Calculated properties

Formula & Space group & Functional & Result \\
\hline
Sc$_{3}$Cu$_{8}$In & P3m1, no. 156 & DFT (r2SCAN) & number of 5p electrons per indium atom in filled states 2.9; occupied In 5p band centre relative to E$_{F}$ -3.23 eV \\
RbPbAlTe$_{3}$ & Cmcm, no. 63 & r2SCAN+rVV10 & number of 4p electrons per rubidium atom in filled states 6.0; occupied Rb 4p band center relative to the valence band maximum -11.51 eV; number of 6s electrons per lead atom in filled states 2.0; occupied Pb 6s band center relative to the valence band maximum -7.31 eV; number of 6p electrons per lead atom in filled states 1.8; number of 3p electrons per aluminum atom in filled states 1.8 \\
K$_{3}$CoRh$_{2}$Se$_{6}$ & C2/m, no. 12 & DFT (r2SCAN) & number of 3p electrons per potassium atom in filled states 6.0; occupied K 3p band center relative to the valence band maximum -14.46 eV; number of 3d electrons per cobalt atom in filled states 7.7; occupied Co 3d band center relative to the valence band maximum -1.26 eV; number of 4d electrons per rhodium atom in filled states 8.0; occupied Rh 4d band center relative to the valence band maximum -2.14 eV \\
Ba$_{2}$Ag$_{2}$In & P4/mbm, no. 127 & DFT (r2SCAN) & number of 5p electrons per indium atom in filled states 2.8; occupied In 5p band centre relative to E$_{F}$ -1.12 eV \\
Sr$_{2}$Pt$_{4}$SnAs$_{3}$ & P$\bar{4}$m2, no. 115 & DFT (r2SCAN) & number of 4s electrons per arsenic atom in filled states 1.7; occupied As 4s band centre relative to E$_{F}$ -11.70 eV; number of 4p electrons per arsenic atom in filled states 3.7; occupied As 4p band centre relative to E$_{F}$ -4.27 eV \\
SrZr3O4F6 & Fm-3m & DFT (r2SCAN) & number of 4d electrons per zirconium atom in filled states 1.6; occupied Zr 4d band center relative to the valence band maximum -3.43 eV; number of 2p electrons per oxygen atom in filled states 4.9; occupied O 2p band center relative to the valence band maximum -1.60 eV; number of 2p electrons per fluorine atom in filled states 5.6; occupied F 2p band center relative to the valence band maximum -3.26 eV \\
Mn$_{6}$NiPt & P4/mmm, no. 123 & DFT (r2SCAN) & number of 3d electrons per manganese atom in filled states 5.6; occupied Mn 3d band centre relative to E$_{F}$ -3.21 eV; number of 3d electrons per nickel atom in filled states 8.9; occupied Ni 3d band centre relative to E$_{F}$ -1.95 eV; number of 5d electrons per platinum atom in filled states 9.1; occupied Pt 5d band centre relative to E$_{F}$ -4.01 eV \\
KCuTiS$_{3}$ & P2$_{1}$/m, no. 11 & DFT (r2SCAN) & number of 3p electrons per potassium atom in filled states 6.0; occupied K 3p band center relative to the valence band maximum -14.19 eV; number of 3d electrons per copper atom in filled states 9.6; occupied Cu 3d band center relative to the valence band maximum -2.71 eV; number of 3d electrons per titanium atom in filled states 2.6; occupied Ti 3d band center relative to the valence band maximum -3.31 eV \\
Cs$_{2}$LiEuBr$_{6}$ & Fm$\bar{3}$m, no. 225 & r2SCAN+rVV10 & number of 5p electrons per cesium atom in filled states 6.0; occupied Cs 5p band center relative to the valence band maximum -6.55 eV; number of 5d electrons per europium atom in filled states 1.8; number of 4f electrons per europium atom in filled states 6.3; occupied Eu 4f band center relative to the valence band maximum -1.07 eV; number of 4p electrons per bromine atom in filled states 5.5 \\
C6H5AgN2S & P212121 & r2SCAN+rVV10 & number of 1s electrons per hydrogen atom in filled states 0.7; occupied H 1s band center relative to the valence band maximum -7.01 eV; number of 3p electrons per sulfur atom in filled states 4.3; occupied S 3p band center relative to the valence band maximum -3.36 eV \\
Ca$_{2}$ZnFeSi$_{4}$O$_{12}$ & C2, no. 5 & r2SCAN+U & number of 3d electrons per zinc atom in filled states 10; occupied Zn 3d band center relative to the valence band maximum -5.67 eV; number of 3d electrons per iron atom in filled states 6.2; occupied Fe 3d band center relative to the valence band maximum -3.25 eV; number of 3p electrons per silicon atom in filled states 0.9; occupied Si 3p band center relative to the valence band maximum -6.76 eV \\
RuVCl$_{6}$ & P31m, no. 157 & r2SCAN+U+rVV10 & number of 4d electrons per ruthenium atom in filled states 6.5; occupied Ru 4d band center relative to the valence band maximum -2.99 eV; number of 3d electrons per vanadium atom in filled states 3.5; occupied V 3d band center relative to the valence band maximum -2.39 eV; number of 3p electrons per chlorine atom in filled states 5.3; occupied Cl 3p band center relative to the valence band maximum -3.56 eV \\
GdAg$_{2}$FeO$_{4}$ & P$\bar{3}$m1, no. 164 & r2SCAN+U & number of 3d electrons per iron atom in filled states 5.6; occupied Fe 3d band center relative to the valence band maximum -6.52 eV; number of 2p electrons per oxygen atom in filled states 5.0; occupied O 2p band center relative to the valence band maximum -2.99 eV \\
K3AgZn2F9 & P-3m1 & DFT (r2SCAN) & number of 3p electrons per potassium atom in filled states 6.0; occupied K 3p band centre relative to E$_{F}$ -11.97 eV; number of 4d electrons per silver atom in filled states 9.4; occupied Ag 4d band centre relative to E$_{F}$ -2.76 eV; number of 3d electrons per zinc atom in filled states 9.9; occupied Zn 3d band centre relative to E$_{F}$ -4.42 eV \\
MgMo2O5 & Cmcm & r2SCAN+U & number of 4d electrons per molybdenum atom in filled states 3.7; occupied Mo 4d band center relative to the valence band maximum -3.88 eV; number of 2p electrons per oxygen atom in filled states 5.0; occupied O 2p band center relative to the valence band maximum -4.12 eV \\
Ti$_{4}$Ni$_{3}$Ru & P4/mmm, no. 123 & DFT (r2SCAN) & number of 3d electrons per titanium atom in filled states 2.9; occupied Ti 3d band centre relative to E$_{F}$ -2.36 eV; number of 3d electrons per nickel atom in filled states 8.8; occupied Ni 3d band centre relative to E$_{F}$ -2.63 eV; number of 4d electrons per ruthenium atom in filled states 7.4; occupied Ru 4d band centre relative to E$_{F}$ -3.19 eV \\